cyclo[C(C(CH)(CH3))CCHC(CH3)(O)CHCH]* → cyclo[C(C(C)(CH3))CCHC(CH3)(O)CHCH]* + H* on Ru(10-11); rev-vdW-DF2 (remark: this method missed its lab check); activation barrier relative to the adsorbed reactant 0.58 eV
the reaction CH3NHC* → CH3NC* + H* on Mo(110); rev-vdW-DF2 (remark: this method missed its lab check); activation barrier relative to the adsorbed reactant 1.02 eV